At the HSE level, a Ga atom occupying an Al lattice site paired with a Ge atom occupying an Al lattice site in AlN (charge 0, spin 1/2, about Cs symmetry, nucleus: N with 3 Al at 1.86 to 1.89 Å and 1 Ge at 1.99 Å, 1.99 Å from the atom with the most spin) (remark: this charge is never the stable one) shows a principal ¹⁴N hyperfine value (smallest in size) of 66.3 MHz, a principal ¹⁴N hyperfine value (middle in size) of 66.6 MHz, a principal ¹⁴N hyperfine value (largest in size) of 83.0 MHz and a core-polarization part of the isotropic ¹⁴N hyperfine coupling of -4.32 MHz.